Calculated properties

Q: What does PBE0-D3(BJ)//ωB97X-D3(BJ) give for gaseous Mo(dmae)2 (name: bis(2-dimethylaminoethoxo)molybdenum) (remark: the singlet is spin-contaminated, so the true gap may differ much; a ground state's spin is unsure)?
A: The singlet energy relative to the quintet (without ZPE) is 0.69 eV.

Q: What does RPBE//rev-vdW-DF2 give for the SiI(CH3)2 adsorbate on Mo(110) (remark: the same calculation in rev-vdW-DF2 missed its lab check; some starts fell apart, so it may be short-lived)?
A: The formation energy relative to CH4(g), SiH4(g), HI(g) and H2(g) is 0.98 eV.

Q: What does rev-vdW-DF2 give for an ordered monolayer of the aminosilane C22H49NSi (O-H* + R-SiMe2(NMe2) → O-SiMe2R* + HNMe2, R = octadecyl) on 4H-SiC(0001), with one OH on each top Si atom (3.05 molecules/nm², 1 per cell) (remark: not checked against measurements; on the hexagonally stacked one of this polytype's two terraces)?
A: The SAM formation energy per molecule vs the unfunctionalized surface and gas-phase precursor (negative if exothermic) is -1.36 eV and the grafting energy per unit area from the vapour onto the ungrafted surface (negative = favourable) is -4.2 eV/nm².

Q: What does DFT-r2SCAN give for an O atom (of a hydroxyl; neighbours Ga at 1.89 Å (which has 4 O), Zn at 2.19 Å (5 O); H at 0.966 Å; 0.97 Å from the defect) at interstitial H (charge -1; as a hydroxyl; nearest metals Ga at 2.4 Å, Zn at 2.7 Å, Ga at 2.9 Å, In at 3.1 Å and In at 3.2 Å) in amorphous indium gallium zinc oxide with an atomic ratio of In:Ga:Zn = 1:3:2 (remark: not checked against measurements; a learned potential made the glass; metals trap two of the electrons, and in HSE06 such forms are almost never as stable as charge +1; includes a lasting rearrangement of the glass; without the cell's charged background, about 0.2 eV higher per unit of positive charge; with the core hole its sign may differ)?
A: The initial-state chemical shift of the O 1s binding energy from its mean in the defect-free film is -0.21 eV and the defect-induced initial-state shift in the O 1s binding energy of the same atom is 0.11 eV.

Task: estimate the ωB97X-D3(BJ) result for the transition state of the gas-phase reaction MoH2Cp2 + Si(NH2)3 → MoHCp2 + SiH(NH2)3 (doublet path; second reactant: a molecular model of a K centre, which is a threefold Si with an unpaired electron; surface modeled: silicon nitride).
Answer: r(Mo–H) for the bond being broken 1.95 Å, Mayer bond order of the scissile molybdenum–hydrogen bond 0.28, forming Si–H bond length 1.54 Å and BO_Mayer(Si–H) of the forming bond 0.68

Task: estimate the r2SCAN+rVV10 result for the reaction B-O + HF → B-F + H-O of one molecule with one B-O bond in borosilicate glass with four B to 15 Si (modelled as Si30B8O72) (at one 1.37 Å bond picked for a low transition state, with the attacked B bonded to 3 O, and the leaving O to 1 B and 1 Si at an angle of 125° to the bond) (remark: the glass is a bond-switching model).
Answer: computed band gap at Γ of the host cell before the molecule is added 6.20 eV and computed HOMO–LUMO gap of the reactant-complex cell at Γ 6.18 eV

Q: What does r2SCAN+rVV10 give for SiCl4 over W(110) half covered by a (2×1) O adlayer in threefold hollows (molecular adsorbate, areal density 0.88 nm⁻²) (remark: at best metastable, as a reacted form is lower in r2SCAN+rVV10)?
A: The d_min(Cl_ads···W_surf), nonbonded is 3.61 Å and the largest Δd(Si-Cl) on adsorption is 0.010 Å.

Task: estimate the transition-state theory with Eckart tunneling on ωB97M-V//ωB97X-D3(BJ) result for the gas-phase reaction Ru(cyclo[CHCHCHCHN])(EtCp) + SiH(NH2)3 → RuH(EtCp) + Si(NH2)3(cyclo[NCHCHCHCH]) (second reactant: a molecular model of a hydride on nitride; surface modeled: silicon nitride) (remark: not checked against measurements; in ωB97M-V at 300 °C it's limited by the products' separation, so only an upper bound; another of the model's groups binds in the highest saddle, which may lie too low).
Answer: log₁₀ of the second-order rate constant (cm³ molecule⁻¹ s⁻¹) in the infinite-pressure limit at 100 °C -34.6, log₁₀ of the second-order rate constant (cm³ molecule⁻¹ s⁻¹) in the infinite-pressure limit at 200 °C -29.0, log₁₀ of the second-order rate constant (cm³ molecule⁻¹ s⁻¹) in the infinite-pressure limit at 300 °C -25.4 and log₁₀ of the second-order rate constant (cm³ molecule⁻¹ s⁻¹) in the infinite-pressure limit at 400 °C -22.8

Task: estimate the LC-ωPBE-D3(BJ)/SMD//B3LYP-D4 with no outer waters result for the aqueous conversion of [Zn(N2H4)(H2O)5]²⁺ (octahedral, singlet, ligand bound by 1 amine N) to [Zn(N2H4)(H2O)4]²⁺ (trigonal bipyramidal, singlet, ligand bound by 1 amine N) (balanced by liquid water; ligand, in any protonation state: hydrazine) (remark: not checked against measurements).
Answer: ΔG⦵ at 25 °C 2.2 kJ mol⁻¹

Task: estimate the ωB97M-V/SMD//B3LYP-D4 result for the second transition state in the aqueous cleavage of the Si-B bond of Si(OH)3-BH3⁻ (a cluster model of boron-doped silicon) by HF2⁻ (3 further explicit waters, etchant at 1 mol/L, direct path with no adduct; at this point: Si-F forms and Si-B breaks) (remark: continuum solvation is poor at so high a charge).
Answer: bond order (Wiberg) of the Si–B linkage to the departing fragment 0.20, IAO partial charge of the central Si 1.87 e, leaving-boron IAO charge -0.30 e and Wiberg bond order (WBO) of the forming silicon–fluorine bond 0.14

Task: estimate the r2SCAN+rVV10 result for the reaction GeH3CH3(g) → GeH2CH3* + H* (dissociative adsorption) at the two atoms of one dimer (bare Si and bare Si) on clean Si(001)-(2×1) (2.36 nm² supercell).
Answer: transition-state interatomic distance of the Ge–Si bond made in the reaction 2.97 Å, transition-state interatomic distance of the H–Si bond made in the reaction 1.58 Å, R(Ge-H) in the transition-state geometry, bond broken 1.86 Å and lower bound on the imaginary vibrational wavenumber of the transition state 128 cm⁻¹

Task: estimate the scalar-relativistic r2SCAN result for a single gas-phase pair of neutral He and Sc atoms (stationary He atom bombarded by Sc at the stated lab energy, classical treatment, repulsive wall only, lowest state found) (remark: not checked against measurements).
Answer: nuclear contribution to the stopping cross section at 1223 eV 235 eV Å², nuclear contribution to the stopping cross section at 3670 eV 319 eV Å², nuclear contribution to the stopping cross section at 12232 eV 388 eV Å² and nuclear contribution to the stopping cross section at 36695 eV 356 eV Å²

Task: estimate the r2SCAN on r2SCAN+rVV10 geometries result for an O atom (in OH; bonded to H, and to 3 Ru of the surface) of reacted MeSO3H (split into CH3O2S (on Ru) and OH (on Ru)) on bare Ru(0001) (coverage 0.99 per nm²) (remark: other products may be lower).
Answer: O Bader charge (ground state) -1.20 e, atoms-in-molecules (AIM) charge on O with the core vacancy present and its charge counted -0.84 e and Bader electron gain ΔN of the adsorbate in response to core ionization (overestimates the transferred charge) 0.54

Q: What does LAK give for ScAu2 (I4/mmm) (DFT-r2SCAN optimised crystal structure)?
A: The a-axis ρ₀λ figure of merit in the constant-mean-free-path approximation is 15.9 ×10⁻¹⁶ Ω m², the resistivity–mean free path product for transport along c, constant-λ approximation is 16.4 ×10⁻¹⁶ Ω m² and the constant-mean-free-path ρλ (harmonic mean over the three principal axes) is 16.1 ×10⁻¹⁶ Ω m².

Q: What does RPBE give for an isolated Al adatom on Cu(100) (remark: the same calculation in r2SCAN+rVV10 missed its lab check on metal adatoms)?
A: The ΔE_ads from the free atom (negative = exothermic) is -3.038 eV.

Q: What does ωB97X-D3(BJ) give for gaseous HfCl3(OMe)⁻ (doublet, anion of: trichloro(methoxo)hafnium)?
A: The widest Cl–Hf–O angle is 147 degrees.

Task: estimate the DFT-r2SCAN result for an O atom (bonded to 4 Zn; 3.86 Å from the defect) at interstitial H (charge -1; as a hydroxyl; nearest metals Zn at 2.3 Å, Zn at 2.4 Å, Zn at 2.4 Å, Zn at 2.5 Å and In at 2.8 Å) in amorphous InZnO_x (In/Zn = 1/5) (remark: not checked against measurements; a learned potential made the glass; it may ionize in a larger cell; metals trap two of the electrons, and in HSE06 such forms are almost never as stable as charge +1; without the cell's charged background, about 0.2 eV higher per unit of positive charge; with the core hole its sign may differ).
Answer: initial-state chemical shift of the O 1s binding energy from its mean in the defect-free film 0.10 eV and defect-induced initial-state shift in the O 1s binding energy of the same atom 0.00 eV

Task: estimate the r2SCAN ΔSCF result for an oxygen vacancy in HfZrO4 (Pc) (polar orthorhombic phase, Hf and Zr in alternate (001) planes, charge -2, on the O site with 2 Hf at 2.13 to 2.25 Å and 2 Zr at 2.13 to 2.26 Å, atom: Zr with 6 O at 2.09 to 2.51 Å, 2.0 Å from the defect) (remark: such values missed their lab check, which had only other elements).
Answer: initial-state Zr 3d binding-energy shift with respect to the pristine crystal -1.67 eV

Task: estimate the r2SCAN-D4//PBE0-D3(BJ) result for the gas-phase reaction SeMe2 + H2O → SeMe(OH) + CH4 (remark: not checked against measurements).
Answer: reaction enthalpy change, ΔH_rxn (298 K) 43.5 kJ mol⁻¹

Task: estimate the optB88-vdW//rev-vdW-DF2 result for the CH2CCH* → CH2* + CHC* reaction on silicon-terminated MnP-type RhSi(011) (axes b < a < c) (remark: not checked against measurements).
Answer: reaction energy relative to isolated adsorbed species, without coadsorbate interactions 0.67 eV

Task: estimate the DFT-r2SCAN result for an In atom (bonded to 5 O at 2.05 to 2.26 Å) in amorphous In-Ga-Zn oxide (In:Ga:Zn = 10:1:1) (defect-free, quenched sample 2) (remark: such values missed their lab check, which had only other elements; a learned potential made the glass).
Answer: C_Q(¹¹⁵In) -231 MHz and ηQ 0.21

Q: What does DFT-PBEsol give for zinc blende AlN doped with 83.3% Ga on the cation sites (zero stress, one Ga40Al8N48 special quasirandom structure (SQS)) (remark: not checked against measurements)?
A: The relative energy (wurtzite phase = 0) is 14.2 meV per formula unit.

Task: estimate the rev-vdW-DF2 result for TaHCp adsorbed on N-terminated ε-TaN(10-11).
Answer: net Bader charge of the adsorbate 0.46 e, work-function difference between the surface with and without the adsorbate, one adsorbate per 1.12 nm² -0.34 eV and highest harmonic vibrational frequency of the adsorbate 3160 cm⁻¹

Q: What does rev-vdW-DF2 on r2SCAN+rVV10 geometries give for the reaction Si-O + NH3 → Si-NH2 + H-O of one molecule with one Si-O bond in amorphous SiO2 (at one 1.63 Å bond picked as typical, with the attacked Si bonded to 4 O, and the leaving O to 2 Si at an angle of 125° to the bond) (remark: not checked against measurements; a learned potential made the glass)?
A: The encounter complex energy relative to the infinitely separated molecule and glass is -0.20 eV.

Q: What does CCSD(T)//ωB97X-D3(BJ) give for the gas-phase dissociative ionization e⁻ + BCl3(NH3) → BCl2(NH3)⁺ + Cl + 2 e⁻ (remark: not checked against measurements)?
A: The 0 K thermochemical threshold energy is 10.55 eV.

Task: estimate the HSE06 on r2SCAN+rVV10 geometries result for GaN in the flat-layer P6_3/mmc-type hexagonal structure (planarity imposed), with Be on 16.7% and Sn on 16.7% of cation sites (zero stress, one Ga32Be8Sn8N48 special quasirandom structure (SQS)) (remark: this method missed its lab check).
Answer: computed band gap (counting any defect levels) 1.55 eV

Q: What does DFT-HSE06 give for interstitial H in amorphous InGaZnO4 of low density (5.24 g/cm³) (mean over samples) (remark: a learned potential made the glass; the activation energy is too high, to judge by measurements)?
A: The long-range diffusion barrier relative to the most stable site, q = +1 is 1.34 eV.

Task: estimate the r2SCAN with semicore states result for an O atom (bonded to 1 In, 1 Ga and 1 Zn at 1.83 to 2.18 Å) in amorphous indium gallium zinc oxide with an atomic ratio of In:Ga:Zn = 4:2:3 (quenched, defect-free, sample ID 6) (remark: such values missed their lab check; a learned potential made the glass).
Answer: ¹⁷O QCC (C_Q) 5.50 MHz

Q: What does rev-vdW-DF2 give for atomic O adlayer on Pt(111) (supercell area of 1.29 nm²) (remark: lies above a mixture of thinner and denser layers in rev-vdW-DF2)?
A: The E_f per adsorbate at 12.4 nm⁻² (average, referenced to O2(g)) is -0.54 eV and the E_f per adsorbate at 13.2 nm⁻² (average, referenced to O2(g)) is -0.46 eV.

Task: estimate the HSE06 ΔSCF on r2SCAN+rVV10 geometries result for a surface O atom (bonded to 4 Al; level with the adsorbate-free surface's top heavy atom) beside reacted SiI4 (split into I3Si (on Al and O) and I (on Al)) on clean α-Al2O3(0001) (coverage = 0.73/nm2) (remark: its lab check passed, but had no case like this; other products may be lower).
Answer: O 1s BE (vs. E_vac of the adsorbate-free surface, one-point calibration to experiment) 536.28 eV and EB(O 1s) − EB(substrate O 1s) 1.04 eV

Q: What does RPBE//r2SCAN+rVV10 give for the reaction SnCl3* → SnCl2* + Cl* (decomposition of an adsorbed fragment; the group's Cl moves to a surface Ge atom that is bonded to its site, and its Sn atom bonds to a surface Ge atom that is bonded to its site) at neighbouring atoms of two dimers in one row (Ge-SnCl3 and Ge-Cl) on Ge(001) 2×1 surface without co-adsorbates (2.56 nm² supercell) (remark: r2SCAN+rVV10 missed its lab check on barriers; the initial surface has a lower form; the reference surface relaxed to a lower form; the saddle covers only part of the step; the saddle may be that of another motion; the surface rearranged as it relaxed)?
A: The activation energy is -0.06 eV.

Task: estimate the ωB97M-V/SMD//B3LYP-D4 with 12 explicit outer waters plus a DLPNO-CCSD(T) correction found without them result for the aqueous equilibrium [TeO(OH)5]⁻ + C6H6O2 ⇌ [TeO(C6H4O2)(OH)3]⁻ + 2 H2O (ligand, in any protonation state: catecholate) (remark: not checked against measurements, and ωB97M-V/SMD's mean absolute error on binding constants is 1.8 log units).
Answer: log Keq at 25 °C 5.1